Calculated properties

crystal, symmetry, system, method, remark, surface formation energy [J/m2]
Cd5ZnSe6, P31m, "(10-10) surface, 6.4 Å film", DFT-LDA, doubtful: it includes the strain energy of another functional's geometry, 0.50
tetragonal Pd5Cu4(110) slab, "I4/mmm, tetragonal", 5.7 Å film, hybrid DFT (HSE06), doubtful: it includes the strain energy of another functional's geometry, 1.43
cubic Ti4SnTe8(001) slab, "F-43m, cubic", 5.6 Å film, hybrid DFT (HSE06), doubtful: it includes the strain energy of another functional's geometry, 0.13
hexagonal MgCuP(10-10) slab, "P-62m, hexagonal", 21.7 Å film, BEEF-vdW, doubtful: it includes the strain energy of another functional's geometry, 1.06
tetragonal Zr4FeGa(110) slab, "P4/mcc, tetragonal", 9.1 Å film, DFT (PBEsol), -, 1.67
rhombohedral TaNbC2(11-20) slab, "R3m, rhombohedral", 4.6 Å film, DFT (r2SCAN), -, 3.51
tetragonal Ca5Zn4Ga(101) slab, "P4/mmm, tetragonal", 14.2 Å film, SG4, doubtful: it includes the strain energy of another functional's geometry, 0.92
WCo8, I4/mmm, "(001) surface, 5.2 Å film", HSEsol, doubtful: it includes the strain energy of another functional's geometry, 2.29
monoclinic Au4Ag3Sn2(100) slab, "C2/m, monoclinic", 4.4 Å film, hybrid DFT (HSE06), doubtful: it includes the strain energy of another functional's geometry, 0.72
YWO4, Cmmm, "(010) surface, 10.3 Å film", MACE-MPA-0 (machine-learned potential), -, 0.67
PtAu3, Pmmm, "(110) surface, 7.0 Å film", hybrid DFT (HSE06), doubtful: it includes the strain energy of another functional's geometry, 1.00
monoclinic Ca2Zn3In(010) slab, "Cm, monoclinic", 9.1 Å film, MACE-MPA-0 (machine-learned potential), -, 0.77
Mg2Rh2Zn, P4/mbm, "(100) surface, 12.9 Å film", BEEF-vdW, doubtful: it includes the strain energy of another functional's geometry, 1.57
tetragonal DyCo2Ge2(100) slab, "I4/mmm, tetragonal", 3.9 Å film, DFT (PBEsol), -, 1.78
monoclinic Ag5Cu(010) slab, "Cm, monoclinic", 4.2 Å film, MEAM (force field), -, 0.94
trigonal Pd4Cu3Ga2(10-10) slab, "P-3m1, trigonal", 7.2 Å film, DFT (r2SCAN), -, 1.62